Crystal & Space group & Functional & Computed band gap [eV] \\
\hline
CaB2C2 & I4/mcm & DFT (LDA) & 0.4 \\